Computed values

With r²SCAN, we obtain for missing O atom near the interface of amorphous ZrO2 with amorphous SiO2 (3.0 Å into the amorphous ZrO2 from interface 2, at a site bonded to 4 Zr) (remark: one site in one model; a metastable level in HSE06; the glass itself may hold the carrier; the same calculation in HSE06 missed its lab check) a transition level above valence band of amorphous ZrO2 (+1/0) of 3.60 eV.